Computed values

According to HSE06 on r2SCAN geometries, oxygen on the arsenic sublattice at the B-core 90° Shockley partial dislocation in BAs (space group F-43m) (Burgers vector 1/6⟨112⟩, line along ⟨110⟩, glide plane (111), core structure: glide set, with the double-period reconstruction, one defect per 13.5 Å of line) (remark: the same calculation in r2SCAN missed its lab check in Si; includes the potential of a charged line, which depends on the cell; an electronic state is unsure) has a binding energy to the dislocation (positive = attractive) at a Fermi level 0.13 eV above the VBM of 2.64 eV and a binding energy to the dislocation (positive = attractive) at a Fermi level 0.98 eV above the VBM of 2.10 eV.
According to HSE06 on r2SCAN geometries, carbon on the silicon sublattice at a threading edge dislocation with b = 1/3⟨11-20⟩ in SiC (space group P63mc) (4H crystal, dislocation running along [0001], b = 1/3⟨11-20⟩, plane of glide (1-100), energetically preferred core of those found, line coverage of one defect per 10.1 Å) (remark: the same calculation in r2SCAN missed its lab check in Si; the core shifts or is rebuilt, so it depends on the defects' spacing; may not be converged with the cell's size; a better reconstructed core would probably bind less) has a binding energy to the dislocation (positive = attractive) at a Fermi level 0.97 eV above the VBM of 4.18 eV and a binding energy to the dislocation (positive = attractive) at a Fermi level 1.89 eV above the VBM of 4.18 eV.